DFT results

Crystal	Space group	System	Theory	Remark	Result
In1 Pd3	Pm-3m, no. 221	Be atom occupying a Pd lattice site (Be_Pd), sublattice concentration 1/24	SCAN+rVV10	doubtful: it includes the strain energy of another functional's geometry	ΔE_sub -0.46 eV
NbPtGe	Pnma	(010) surface, 9.8 Å film	r2SCAN	-	average nearest-neighbour interatomic distance 2.527 Å; vertical distance between the film's topmost and bottommost nuclei 8.394 Å; shortest interatomic distance d_min 2.399 Å
Zr5CdPb3	P63/mcm	-	r2SCAN	-	near-Fermi-level density of states (DOS, window half-width ≈ 0.4 eV) 0.721 states/eV per atom
Bi2 Ca1 Sc1	R-3m, no. 166	-	HSE06	doubtful: it includes the strain energy of another functional's geometry	formation enthalpy -0.79 eV atom⁻¹
Cs4KH5	-	(11-20) film, about 9 Å thick (on the ordered crystal's own axes), with Li for the outermost Cs	PBEsol	-	ionization potential 3.95 eV
Ba1 P2 Pd2 Sr1	P-3m1, no. 164	-	r2SCAN	-	V/N 23.2 Å3/atom
Ag1 Ba2(1 0 0) surface	I4/mmm, no. 139	film thickness 12.2 Å	N12	-	work function Φ 2.40 eV
Ir2 Mn1 Te6(0 1 0) surface	C2/m, no. 12	film thickness 4.0 Å	r2SCAN	-	near-Fermi-level density of states (DOS, window half-width ≈ 0.2 eV) 0.528 states/eV per atom; spin polarisation of the electronic states near the Fermi level 15.56 %; maximum site-projected spin moment 4.263 Bohr magnetons
Cu1 Mg3 O4	Pm-3m, no. 221	-	r2SCAN+D3(BJ)	-	near-Fermi-level density of states (DOS, window half-width ≈ 0.4 eV) 0.167 states/eV per atom
Pd1 Sc2 Si2(1 0 0) surface	P4/mbm, no. 127	film thickness 9.5 Å	TM	-	work function Φ 3.65 eV
Ag1 In2 Mn1 Se4	I-42m, no. 121	Sb atom occupying a Se lattice site (Sb_Se), sublattice concentration 1/16	MACE-MPA-0 (machine-learned potential)	-	ΔE_sub 0.78 eV
N4 Ti3 Zr1	I4/mmm, no. 139	O atom occupying a N lattice site (O_N) (next to 4 Ti and 2 Zr), sublattice concentration 1/16	r2SCAN	-	ΔE_sub -1.72 eV